{"compound": "splitting of molecularly adsorbed H₂ into 2 H adatoms on N/Ti-terminated TiN(100)", "method": "rev-vdW-DF2", "stretched H–H distance of the dissociating bond in the transition state [angstrom]": 1.19, "imaginary frequency of the transition state (magnitude, rigid slab) [cm⁻¹]": 1003, "Bader charge on the adsorbate in the transition state (net) [e]": -0.14, "ZPE correction to the forward barrier [eV]": -0.02}
{"compound": "the reaction H2* + O* → OH* + H* on Ru(10-11)", "method": "rev-vdW-DF2", "stretched H–H distance of the dissociating bond in the transition state [angstrom]": 1.01, "H-O bond length in the transition state (forming bond) [angstrom]": 1.49, "imaginary frequency of the transition state (magnitude, rigid slab) [cm⁻¹]": 1042, "Bader charge on the adsorbate in the transition state (net) [e]": -0.82, "ZPE correction to the forward barrier [eV]": -0.08}
{"compound": "elementary step H₂* → 2H* on Ir(111) in the presence of 5.8 CO* per nm²", "system": "1.03 nm² of surface per periodic cell", "method": "rev-vdW-DF2", "remark": "the saddle is mainly another motion than the bond's breaking", "stretched H–H distance of the dissociating bond in the transition state [angstrom]": 0.77, "imaginary frequency of the transition state (magnitude, rigid slab) [cm⁻¹]": 309, "Bader charge on the adsorbate in the transition state (net) [e]": 0.02, "ZPE correction to the forward barrier [eV]": 0.00}
{"compound": "reaction H2* + O* → OH* + H* on Mo/Si-terminated tetragonal MoSi2(110)", "method": "rev-vdW-DF2", "stretched H–H distance of the dissociating bond in the transition state [angstrom]": 1.03, "H-O bond length in the transition state (forming bond) [angstrom]": 1.33, "imaginary frequency of the transition state (magnitude, rigid slab) [cm⁻¹]": 1311, "Bader charge on the adsorbate in the transition state (net) [e]": -1.34, "ZPE correction to the forward barrier [eV]": -0.05}
{"compound": "the reaction H2* → 2 H* on Rh(111) precovered with 9.9 CO per nm²", "system": "1.01 nm² cell", "method": "rev-vdW-DF2", "stretched H–H distance of the dissociating bond in the transition state [angstrom]": 1.14, "imaginary frequency of the transition state (magnitude, rigid slab) [cm⁻¹]": 741, "Bader charge on the adsorbate in the transition state (net) [e]": 0.04, "ZPE correction to the forward barrier [eV]": -0.08}
{"compound": "the reaction H2* → 2 H* on Mo(110) precovered with 3.6 Br per nm²", "system": "1.12 nm² cell", "method": "rev-vdW-DF2", "stretched H–H distance of the dissociating bond in the transition state [angstrom]": 1.12, "imaginary frequency of the transition state (magnitude, rigid slab) [cm⁻¹]": 913, "Bader charge on the adsorbate in the transition state (net) [e]": -0.35, "ZPE correction to the forward barrier [eV]": -0.09}
{"compound": "H₂_ads + F_ads -> HF_ads + H_ads on Al₃Ti(110) (Al-terminated)", "method": "rev-vdW-DF2", "remark": "the saddle has no imaginary mode on a rigid slab; DFT didn't follow the whole path", "stretched H–H distance of the dissociating bond in the transition state [angstrom]": 1.37, "H-F bond length in the transition state (forming bond) [angstrom]": 1.02, "Bader charge on the adsorbate in the transition state (net) [e]": -0.88, "ZPE correction to the forward barrier [eV]": 0.06}